Computed values

According to r²SCAN+rVV10, a surface O atom (bonded to 2 Hf, and to Ga of the adsorbate; level with the adsorbate-free surface's top heavy atom) beside intact adsorbed GaEt3 on bare monoclinic HfO2(-111) (coverage 0.76 per nm²) has a length of the shortest oxygen–hafnium bond of 2.01 angstrom, a longest O–Hf bond of 2.06 angstrom and a substrate–adsorbate bond distance d(O–Ga) of 1.94 angstrom.